{"formula": "(101̄0) face of beta-Si₃N₄ bearing 4.5 NH₂ and 4.5 NH species per square nanometre", "case": "surface Si atom (bonded to 4 N; 3.2 Å below the surface's top heavy atom; one of 6 alike)", "xc": "r2SCAN+rVV10", "shortest Si–N bond length [Å]": 1.72, "largest bonded Si–N distance [Å]": 1.74}